Simulation summary

compound; space group; theory; remark; ΔE_mix vs. P2/m Rb2LaBiTe4 and P2/m Rb2LaBiS4 [meV atom⁻¹]
Rb2LaBiTe2S2; P2/m; vdW-DF3-opt1; doubtful: the cell and its end members may not have kept one structure; 40.76